First-principles data

| crystal | case | functional | remark | result |
|---|---|---|---|---|
| amorphous multicomponent oxide with In, Ga and Zn cations in a mole ratio of 4:2:3 | O atom (bonded to 3 In and 1 Zn; 2.58 Å from the defect) at interstitial H (charge -1; as H on metal; nearest metals Ga at 1.8 Å, In at 1.8 Å, Zn at 2.5 Å, In at 2.8 Å and Ga at 2.8 Å) | HSE06 on r2SCAN geometries | such values missed their lab check; a learned potential made the glass; usually not the lowest form at this charge | quadrupole coupling C_Q of ¹⁷O -2.28 MHz |
| gaseous AlH2(OH) | name: dihydrido(hydroxo)aluminium | ωB97M-V without VV10//ωB97X-D3(BJ) | - | dipole moment 1.21 D |